Simulation summary

Compound  Space group  Case  Functional  Remark  Result
Si2N2O  Cmc21  Al on Si's site next to N on O's site, in its lowest form at each charge  HSE06  the supercell may bias an open shell's anisotropy; not checked against measurements  lowest principal value of the elastic dipole (positive if it expands the crystal) (charge 0) 7.9 eV; middle principal value of the elastic dipole (positive if it expands the crystal) (charge 0) 9.3 eV; highest principal value of the elastic dipole (positive if it expands the crystal) (charge 0) 10.4 eV
amorphous In-Zn-O with In:Zn = 5:1  -  O atom (bonded to 4 In; 3.53 Å from the defect) at an O vacancy holding one H (charge +1; as H on metal; the missing O was bonded to 3 In; nearest metals In at 2.1 Å, In at 2.3 Å, In at 2.4 Å, Zn at 3.1 Å and In at 3.8 Å)  LAK on r²SCAN geometries  such values missed their lab check; a learned potential made the glass; the sign means little, as η is near 1  quadrupole coupling C_Q of ¹⁷O 1.27 MHz
hydroxylated (-111) face of monoclinic-phase ZrO2 bearing 4.5 bridging OH groups per square nanometer  -  C atom (bonded to H, 2 C and Ru; one of 5 alike) of intact adsorbed RuCpEt(CO)2, θ = 0.75 nm⁻²  PBEsol ΔSCF on r²SCAN+rVV10 geometries  its lab check passed, but had no case like this  core-level C 1s binding energy (from the vacuum level of the adsorbate-free surface, calibrated to one measured line) 290.44 eV
(2×1) Si(100) with F on every dimer atom, one each  -  etch step (*Si)SiF3 + Cl(g) → *Si• + SiClF3(g) (Cl• breaking the last Si-Si back bond; once the site has reacted with 2 F2), 1.18 nm² surface cell  RPBE//r²SCAN+rVV10  not checked against measurements; without the halogen atom's spin-orbit coupling  adsorption energy before reaction (negative if bound) -0.01 eV; reaction energy (from the separated reactants to the separated products) -3.16 eV
the reaction CCCHCHCC* → CCHCHCC* + C* on Rh(100)  -  -  non-spin-polarized r²SCAN+rVV10//rev-vdW-DF2  the same calculation in rev-vdW-DF2 missed its lab check; these minima needn't be the lowest  forward barrier from the local minimum just before the transition state 1.149 eV; reverse barrier from the local minimum just after the transition state 0.815 eV
zinc-blende GaAs  F-43m  Ga on As's site next to Ga on As's site, charge +1, spin 1/2, about Cs symmetry  HSE06  the ground state is unsure  net spin on all the As atoms 0.39 electrons; net spin on all the Ga atoms 0.61 electrons
clean Ni(111)  -  ordered monolayer of the alkyne C12H5F17 (R-C≡CH → RCC* + ½ H2, R = 1H,1H,2H,2H-perfluorodecyl), 2.4 × 10¹⁴ molecules/cm², 1 per cell  BEEF-vdW on rev-vdW-DF2 geometries  not checked against measurements; uncertain by about 0.2 μB  change in the ferromagnetic slab's spin moment on coating -1.2 μB per molecule
ZrSiO4  I41/amd  La on Zr's site next to interstitial H, charge +1, spin 1/2, about C1 symmetry, nucleus: O with 1 Si at 1.67 Å and 2 Zr at 2.24 to 2.29 Å, 2.4 Å from the atom with the most spin  r²SCAN on HSE06 geometries  this charge is never the stable one; in a test radical the isotropic part was over 25% off the all-electron value  isotropic ¹⁷O hyperfine coupling a -52.2 MHz; axial ¹⁷O hyperfine coupling b (A∥ = a + 2b) -50.5 MHz